1. BaLa2Se4 [I-42d], at 600 K: r2SCAN+rVV10 phonon thermal conductivity in the a direction inside one 100 nm grain 0.75 W/mK, lattice contribution to the thermal conductivity along b within one grain of size 100 nm 0.75 W/mK, intragrain lattice thermal conductivity along c for a grain size of 100 nm 0.80 W/mK
2. BaCo2(AsO4)2 [R-3], at 600 K: r2SCAN+U phonon thermal conductivity in the a direction inside one 100 nm grain 1.8 W/mK, lattice contribution to the thermal conductivity along b within one grain of size 100 nm 1.8 W/mK, intragrain lattice thermal conductivity along c for a grain size of 100 nm 0.92 W/mK
3. CsDyMo2O8 [P2/c], T = 300 K: r2SCAN phonon thermal conductivity in the a direction inside one 100 nm grain 0.48 W/mK, lattice contribution to the thermal conductivity along b within one grain of size 100 nm 1.1 W/mK, intragrain lattice thermal conductivity along c for a grain size of 100 nm 1.6 W/mK
4. O<sub>6</sub>SeSrV [P-31c, No. 163], at 600 K: r2SCAN phonon thermal conductivity in the a direction inside one 100 nm grain 2.6 W/mK, lattice contribution to the thermal conductivity along b within one grain of size 100 nm 2.6 W/mK, intragrain lattice thermal conductivity along c for a grain size of 100 nm 1.4 W/mK
5. SSe<sub>5</sub>Sr<sub>6</sub> [C2/m, No. 12], at 300 K: r2SCAN+rVV10 phonon thermal conductivity in the a direction inside one 100 nm grain 6.0 W/mK, lattice contribution to the thermal conductivity along b within one grain of size 100 nm 5.2 W/mK, intragrain lattice thermal conductivity along c for a grain size of 100 nm 6.0 W/mK
6. CaFSbZn [P4/nmm, No. 129], at 300 K: r2SCAN phonon thermal conductivity in the a direction inside one 100 nm grain 2.0 W/mK, lattice contribution to the thermal conductivity along b within one grain of size 100 nm 2.0 W/mK, intragrain lattice thermal conductivity along c for a grain size of 100 nm 0.83 W/mK
7. TlBa3US6 [R-3c], at 300 K: r2SCAN+rVV10 phonon thermal conductivity in the a direction inside one 100 nm grain 0.81 W/mK, lattice contribution to the thermal conductivity along b within one grain of size 100 nm 0.81 W/mK, intragrain lattice thermal conductivity along c for a grain size of 100 nm 0.92 W/mK
8. X2-LSO, at 300 K: r2SCAN phonon thermal conductivity in the a direction inside one 100 nm grain 2.4 W/mK, lattice contribution to the thermal conductivity along b within one grain of size 100 nm 2.6 W/mK, intragrain lattice thermal conductivity along c for a grain size of 100 nm 2.3 W/mK
9. Al<sub>2</sub>GaN<sub>3</sub> [Cc, No. 9], at 300 K: r2SCAN phonon thermal conductivity in the a direction inside one 100 nm grain 28 W/mK, lattice contribution to the thermal conductivity along b within one grain of size 100 nm 23 W/mK, intragrain lattice thermal conductivity along c for a grain size of 100 nm 31 W/mK
10. Ga<sub>2</sub>Mg<sub>2</sub>SSe<sub>4</sub> [P-3m1, No. 164], at 300 K: r2SCAN+rVV10 phonon thermal conductivity in the a direction inside one 100 nm grain 4.4 W/mK, lattice contribution to the thermal conductivity along b within one grain of size 100 nm 4.4 W/mK, intragrain lattice thermal conductivity along c for a grain size of 100 nm 0.57 W/mK
11. CdCu<sub>2</sub>GeS<sub>2</sub>Se<sub>2</sub> [C2, No. 5], at 300 K: r2SCAN phonon thermal conductivity in the a direction inside one 100 nm grain 1.6 W/mK, lattice contribution to the thermal conductivity along b within one grain of size 100 nm 1.8 W/mK, intragrain lattice thermal conductivity along c for a grain size of 100 nm 1.8 W/mK
12. LiMnO<sub>4</sub>V [Cmcm, No. 63], at 300 K: r2SCAN+U phonon thermal conductivity in the a direction inside one 100 nm grain 4.6 W/mK, lattice contribution to the thermal conductivity along b within one grain of size 100 nm 3.9 W/mK, intragrain lattice thermal conductivity along c for a grain size of 100 nm 5.2 W/mK
13. rhodium vanadate (RhVO<sub>4</sub>) [Cmcm, No. 63], at 600 K: r2SCAN phonon thermal conductivity in the a direction inside one 100 nm grain 7.7 W/mK, lattice contribution to the thermal conductivity along b within one grain of size 100 nm 7.4 W/mK, intragrain lattice thermal conductivity along c for a grain size of 100 nm 11 W/mK
14. manganese(III) fluoride (MnF<sub>3</sub>) [C2/c, No. 15], at 300 K: r2SCAN+U phonon thermal conductivity in the a direction inside one 100 nm grain 4.0 W/mK, lattice contribution to the thermal conductivity along b within one grain of size 100 nm 2.9 W/mK, intragrain lattice thermal conductivity along c for a grain size of 100 nm 4.4 W/mK
15. BiGaPd<sub>2</sub>Ti<sub>2</sub> [I-42d, No. 122], at 300 K: r2SCAN phonon thermal conductivity in the a direction inside one 100 nm grain 3.5 W/mK, lattice contribution to the thermal conductivity along b within one grain of size 100 nm 3.5 W/mK, intragrain lattice thermal conductivity along c for a grain size of 100 nm 3.4 W/mK
16. AgO<sub>8</sub>W<sub>2</sub>Y [C2/m, No. 12], at 600 K: r2SCAN phonon thermal conductivity in the a direction inside one 100 nm grain 0.89 W/mK, lattice contribution to the thermal conductivity along b within one grain of size 100 nm 0.89 W/mK, intragrain lattice thermal conductivity along c for a grain size of 100 nm 0.99 W/mK
17. MgS<sub>3</sub>Zn<sub>2</sub> [Cmc2<sub>1</sub>, No. 36], at 300 K: r2SCAN phonon thermal conductivity in the a direction inside one 100 nm grain 5.0 W/mK, lattice contribution to the thermal conductivity along b within one grain of size 100 nm 5.5 W/mK, intragrain lattice thermal conductivity along c for a grain size of 100 nm 6.5 W/mK
18. F<sub>6</sub>IrRu [R-3, No. 148], at 600 K: r2SCAN phonon thermal conductivity in the a direction inside one 100 nm grain 5.7 W/mK, lattice contribution to the thermal conductivity along b within one grain of size 100 nm 5.7 W/mK, intragrain lattice thermal conductivity along c for a grain size of 100 nm 7.8 W/mK
19. strontium pyrotantalate (Sr<sub>2</sub>Ta<sub>2</sub>O<sub>7</sub>) [C2/m, No. 12], at 300 K: r2SCAN phonon thermal conductivity in the a direction inside one 100 nm grain 2.9 W/mK, lattice contribution to the thermal conductivity along b within one grain of size 100 nm 2.0 W/mK, intragrain lattice thermal conductivity along c for a grain size of 100 nm 2.5 W/mK
20. Ga4SiO8 [C2/m], at 300 K: r2SCAN phonon thermal conductivity in the a direction inside one 100 nm grain 4.6 W/mK, lattice contribution to the thermal conductivity along b within one grain of size 100 nm 12 W/mK, intragrain lattice thermal conductivity along c for a grain size of 100 nm 5.5 W/mK
21. Ba3SmInS6 [R-3c], at 300 K: r2SCAN+rVV10 phonon thermal conductivity in the a direction inside one 100 nm grain 1.2 W/mK, lattice contribution to the thermal conductivity along b within one grain of size 100 nm 1.2 W/mK, intragrain lattice thermal conductivity along c for a grain size of 100 nm 1.7 W/mK
22. AlCuLa<sub>2</sub>S<sub>5</sub> [Cmc2<sub>1</sub>, No. 36], at 300 K: r2SCAN phonon thermal conductivity in the a direction inside one 100 nm grain 2.3 W/mK, lattice contribution to the thermal conductivity along b within one grain of size 100 nm 0.78 W/mK, intragrain lattice thermal conductivity along c for a grain size of 100 nm 1.1 W/mK
23. LiSr3RuO6 [R-3c], at 300 K: r2SCAN phonon thermal conductivity in the a direction inside one 100 nm grain 2.4 W/mK, lattice contribution to the thermal conductivity along b within one grain of size 100 nm 2.4 W/mK, intragrain lattice thermal conductivity along c for a grain size of 100 nm 2.7 W/mK
24. β-zinc orthoarsenite, at 300 K: r2SCAN phonon thermal conductivity in the a direction inside one 100 nm grain 1.1 W/mK, lattice contribution to the thermal conductivity along b within one grain of size 100 nm 2.0 W/mK, intragrain lattice thermal conductivity along c for a grain size of 100 nm 1.0 W/mK